Q: What does DFT (r2SCAN) give for CaCoSi (space group Pnma)?
A: The formation energy is -0.32 eV per atom.

Q: What does vdW-DF3-opt2 give for BiGaO3 (space group Cm)?
A: The formation energy is -1.67 eV per atom.

Task: estimate the DFT (r2SCAN) result for Y4AuHg3 (space group P4/mmm).
Answer: formation energy -0.67 eV per atom

Task: estimate the r²SCAN+D3 result for La3BiO4Cl4 (space group P4mm).
Answer: formation energy -3.04 eV per atom

Task: estimate the HSEsol result for CuPS (space group Pnma).
Answer: formation energy -0.33 eV per atom

Q: What does DFT (r2SCAN) give for LuCo4In (space group F-43m)?
A: The formation energy is -0.15 eV per atom.

Q: What does DFT (r2SCAN) give for Ca2Bi5 (space group P4/mbm)?
A: The formation energy is -0.43 eV per atom.

Q: What does r²SCAN+rVV10 give for Ba3AlO (space group Pm-3m)?
A: The formation energy is -1.24 eV per atom.

Task: estimate the r²SCAN+U+rVV10 result for Cu2MnI4 (space group I-42m).
Answer: formation energy -0.43 eV per atom

Q: What does DFT (r2SCAN) give for Hf2OsZn (space group Fm-3m)?
A: The formation energy is -0.44 eV per atom.

Q: What does r²SCAN+U give for NiFe3O5F (space group P21/c)?
A: The formation energy is -1.73 eV per atom.

Task: estimate the DFT (PBE) result for iron triantimonide (space group R-3c).
Answer: formation energy 0.18 eV per atom

Q: What does DFT (r2SCAN) give for Sc2CrBe3 (space group R-3m) (no spin)?
A: The formation energy is 0.07 eV per atom.

Q: What does r²SCAN+rVV10 give for K2AlCl4F (space group P4/mmm)?
A: The formation energy is -2.44 eV per atom.

Q: What does r²SCAN+U give for iron tetrapolyvanadate (space group C2)?
A: The formation energy is -2.10 eV per atom.

Task: estimate the r²SCAN+U result for Ni19O20 (space group P-3m1).
Answer: formation energy -1.14 eV per atom

Q: What does DFT (r2SCAN) give for HfTaO3N (space group P21)?
A: The formation energy is -2.94 eV per atom.

Task: estimate the DFT (r2SCAN) result for ZnBe2N2 (space group P-3m1).
Answer: formation energy -0.73 eV per atom

Q: What does DFT (r2SCAN) give for Cu3Cr3S4I4 (space group R3m)?
A: The formation energy is -0.52 eV per atom.

Task: estimate the DFT (r2SCAN) result for Fe2CrVO6 (space group R3).
Answer: formation energy -2.11 eV per atom

Task: estimate the DFT (r2SCAN) result for ZrTa3N2 (space group P31m).
Answer: formation energy -1.12 eV per atom

Q: What does DFT (r2SCAN) give for NdHg (space group Pm-3m)?
A: The formation energy is -0.57 eV per atom.

Experiment gives Li2Te (Fm-3m) a formation enthalpy of -1.23 eV/atom (298 K).
Q: What does r²SCAN+rVV10 give for antifluorite dilithium telluride?
A: The formation energy is -1.18 eV per atom.

Q: What does DFT (r2SCAN) give for Ca2ZnF6 (space group Ccce)?
A: The formation energy is -3.68 eV per atom.

Q: What does DFT (r2SCAN) give for Ba7NbSi2N9 (space group P21/m)?
A: The formation energy is -1.10 eV per atom.

Q: What does DFT (r2SCAN) give for Zr3Ti5Mo (space group P-62m)?
A: The formation energy is 0.10 eV per atom.

Task: estimate the DFT (r2SCAN) result for BaCe2CoS5 (space group I4/mcm).
Answer: formation energy -2.03 eV per atom

Task: estimate the r²SCAN+rVV10 result for Tl2ZnTe2 (space group I-42d).
Answer: formation energy -0.34 eV per atom

Q: What does DFT (r2SCAN) give for Sr2(BH4)3Br (space group Cmcm)?
A: The formation energy is -0.59 eV per atom.

Q: What does r²SCAN+rVV10 give for CaBeZnAs2 (space group P3m1)?
A: The formation energy is -0.74 eV per atom.

Task: estimate the DFT (PBE) result for NaTlSe2 (space group I-42d).
Answer: formation energy -0.56 eV per atom

Q: What does DFT (r2SCAN) give for Mn2Au (space group I4/mmm)?
A: The formation energy is -0.34 eV per atom.